According to HSE06+D3(BJ), ZrMoS4 in Cm, no. 8 has a B0 of 57 GPa.
According to PET-OMat-S (machine-learned potential), Ag4Pb2S2Te3Se in P1, no. 1 has a B0 of 37 GPa.